DFT results

compound	system	method	remark	result
a regular Si-Si bond with added 2 H near the interface of Si4O5N2 on Si(001)	1.0 Å into the Si from interface 1	TASK	one site in one model; one charge is only metastable; the same calculation in HSE06 missed its lab check	transition level above valence band of Si (+2/0) -0.45 eV
Si vacancy close to the Si(001)/SiO₂ interface in model no. 3	2.0 Å into the Si from interface 2, Si coordination 4	HSE06	one site in one model; one charge is only metastable; the defect moves or rebonds away from this site; includes a wider rearrangement of the stack; not converged with the cell's size; this method missed its lab check	transition level above valence band of Si (-1/-2) 1.45 eV; transition level below conduction band of Si (-1/-2) -0.32 eV; transition level above valence band of amorphous SiO2 (-1/-2) 5.60 eV; transition level below conduction band of amorphous SiO2 (-1/-2) 1.88 eV
an O vacancy near the interface of HfO2/SiO2 on Si(001)	1.1 Å into the amorphous HfO2 from interface 2, the first interface of SiO2 with HfO2, at a site bonded to 3 Hf	HISS	one site in one model; a metastable level in HSE06; the same calculation in HSE06 missed its lab check	transition level above valence band of Si (+1/0) 1.12 eV